Computed values

## Ga$_{5}$AlN$_{5}$P in P3m1, no. 156, 4 GPa
r²SCAN+D3(BJ) results
near-Fermi-level density of states (DOS, window half-width ≈ 0.4 eV): 0.041 states/eV per atom